[r2SCAN] TiSi2 (space group Fddd), free-standing 0.87 nm thick (111) film, with a the shortest axis and c the longest, 14 atomic layers, both faces Si-terminated and cut 0.28 Å above the next Si layer, with 4.4 O atoms/nm² adsorbed in an ordered layer on the top face, 300 K, current along [1-10], by projection on atomic spheres (remark: partly reconstructed from the ideal cut): relative contribution of adsorbed oxygen to the ballistic conductance = 1.5 %, relative contribution of atomic layer 1 from the top (silicon) to the ballistic conductance = 2.0 %, relative contribution of atomic layer 2 from the top (silicon) to the ballistic conductance = 2.8 %, relative contribution of atomic layer 3 from the top (silicon) to the ballistic conductance = 3.8 %, relative contribution of atomic layer 4 from the top (titanium) to the ballistic conductance = 17.7 %, relative contribution of atomic layer 5 from the top (titanium) to the ballistic conductance = 16.4 %
[r2SCAN+rVV10] a-SiO₂ with a free-OH surface coverage of 1.4 groups/nm², etch step (*O)2Si(OH)2 + H2O(g) → (*O)Si(OH)3 + *OH (H2O breaking the Si-O back bond, with a neighbouring group of the surface as the proton's relay; once the site has reacted with 1 H2O), at the Si that starts bonded to O at 1.61, O at 1.63, O at 1.63 and O at 1.64 Å, whose 1.63 Å bond breaks, 1.45 nm² cell (remark: one patch of a glass that a learned potential made; one site of one small amorphous model; other bonds change too; the surface is metastable, as it has a lower form): ZPE correction to ΔE_rxn (product relative to separated reactants) = 0.13 eV
[transition-state theory with Eckart tunneling on PW6B95-D3(BJ)//ωB97X-D3(BJ)] ligand redistribution Ti(CH₃)Cl₃(g) + SiH(CH₃)₃(g) → TiH(CH₃)Cl₂(g) + SiCl(CH₃)₃(g) (remark: not checked against measurements): log10(k∞/cm³ molecule⁻¹ s⁻¹) at 100 °C = -28.7, log10(k∞/cm³ molecule⁻¹ s⁻¹) at 200 °C = -25.9, log10(k∞/cm³ molecule⁻¹ s⁻¹) at 300 °C = -24.0, log10(k∞/cm³ molecule⁻¹ s⁻¹) at 400 °C = -22.7
[r2SCAN+rVV10] polar Pca2₁ HfO₂ with cation-site fractions of 3.12% Y and 3.12% P, stress-free, one quasi-random Hf30YPO64 cell, uniform polarization reversal with the polar and spacer layers swapping roles (remark: another path to the same state is lower): V/N_cation at the transition state = 36.11 Å^3, calculated electronic band gap (at the transition state) = 4.80 eV
[LC-ωPBE-D3(BJ)/SMD//B3LYP-D4 with no outer waters] aqueous conversion of [Pb(C6H6O7)(H2O)5] (distorted pentagonal pyramidal, singlet, ligand bound by 1 carboxyl O, protonated at alcohol O and carboxyl O) to [Pb(C6H6O7)] (trigonal pyramidal, singlet, ligand bound by 1 alcohol OH and 2 carboxyl O, protonated at carboxyl O and coordinated alcohol O), balanced by liquid water; ligand, in any protonation state: citrate (remark: not checked against measurements): standard Gibbs energy difference (products − reactants) at 25 °C = -43.1 kJ/mol
[PBEsol ΔSCF on r2SCAN+rVV10 geometries] clean, distorted cubic TaN(100) surface, N atom (bonded to N, and to Ta of the surface) of intact adsorbed N2, coverage 0.65 per nm² (remark: its lab check passed, but had no case like this; the thin slab distorts; the surface is metastable, as it has a lower form; the slab is probably too thin, so it may be 0.4 eV off): EB(N 1s) (EF = 0, calibrated to one experimental line) = 398.12 eV, N 1s BE shift from the substrate signal = -0.51 eV
[LDA on r2SCAN+rVV10 geometries] a shorted capacitor of polar (Pca21) Hf0.5Zr0.5O2 (001) between RuAl(110) electrodes, 8 cation planes thick, ordered alloy, CsCl-type RuAl strained to fit the film, abrupt single-domain model, polarization counted from cubic fluorite (remark: not checked against measurements): electric field across the film thickness (negative when opposing the polarisation) = 0.3 MV/cm
[ωB97M-V/SMD//B3LYP-D4] the aqueous oxidation of the Si-Si bond of SiH3-SiH3 (a cluster model of silicon) by H2O2 with HCl, 3 further explicit waters, etchant at 1 mol/L, its parts already together, multistep oxidation (remark: this method missed its lab check; the vibrations don't confirm a saddle): largest free energy barrier at 25 °C measured from the reactants or any preceding minimum = 134.4 kJ/mol, log10 of the per-bond transition state theory rate in s⁻¹ at 25 °C with 1 M preformed etchant complex = -10.8